Q: What does r²SCAN give for the point defect H_i in S-MgCuAl2?
A: The binding energy of one added H atom is -0.39 eV, the volume that one added H atom takes up is 3.7 Å³ and the change of the cell's net moment with one H atom added is 0.00 μB.

Task: estimate the HSE06 result for PrZn3P3 [P6_3/mmc] (remark: 4f levels left out).
Answer: calculated least direct gap 1.64 eV

Task: estimate the r²SCAN result for RhZn (211) [Pm-3m].
Answer: work function 4.60 eV

Q: What does r2SCAN+rVV10 give for K4TeI2 [P-3m1]?
A: The magnetic moment is 0.00 μB per atom.